calcium iron bismuth oxide CaFe2BiO6 [R3, no. 146], AFM, alternating (0001) planes by MS-B86bl (remark: doubtful: it includes the strain energy of another functional's geometry) → energy relative to the ferromagnetic start 210.5 meV per Fe atom
F2FeS6 [P-1, no. 2], AFM, alternating (010) planes by DFT-LDA (remark: doubtful: it includes the strain energy of another functional's geometry) → energy relative to the ferromagnetic start 2.15 meV per Fe atom
barium iron fluoride Ba2FeF6 [I4/mmm, no. 139], spin-restricted by LDA+U (remark: doubtful: it includes the strain energy of another functional's geometry) → energy relative to the ferromagnetic start 1732 meV per Fe atom
AsFeO6Sr2 [I4/m, no. 87], AFM, alternating (110) planes by DFT (r2SCAN) (remark: doubtful: it includes the strain energy of another functional's geometry) → energy relative to the ferromagnetic start -79.37 meV per Fe atom